crystal  symmetry  functional  result
Hf(CN2)2  Pbcn  DFT-r2SCAN  compression modulus 57 GPa
Na4TlCl5  Immm  DFT-HSE06  theoretical band gap 3.81 eV
Ti11Ir4Ga9  Cmmm  DFT-r2SCAN  density of states at the Fermi level 0.37 per eV per atom
La4Ti5O2S12  Amm2  DFT-r2SCAN  ⟨q_Bader⟩(La) 1.98 e; ⟨q_Bader⟩(Ti) 1.77 e; ⟨q_Bader⟩(O) -1.31 e; ⟨q_Bader⟩(S) -1.18 e
HfCoSi  Cmcm  DFT-r2SCAN  ΔH_f -0.76 eV per atom
Pd3Se2  R32  DFT-r2SCAN  mean Pd Bader volume 17.7 Å³; mean Se Bader volume 20.7 Å³
HoNiSn  P-62m  DFT-r2SCAN  optical dielectric constant (real part, 633 nm) 0.71; optical dielectric constant (imaginary part, 633 nm) 24
CuHg2Pt2O6  C2/m  DFT-r2SCAN  ΔH_f -0.50 eV per atom